crystal; symmetry; system; theory; calculated E_LUMO − E_HOMO [eV]
chalcopyrite ZnSiP2; -; Rh_Zn, 1 out of 8; hybrid DFT (HSE06); 0.000
ordered Ge2.5Si2.5C; No. 156; -; hybrid DFT (HSE06); 0.000
lead tin selenide (Pb5Sn2Se7); No. 12; N_Se (site 4 of 4), 1 out of 14; DFT (r2SCAN); 0.000
BaSi2; P4332; La substituting for Ba, 1 in 8; DFT (PBEsol); 0.000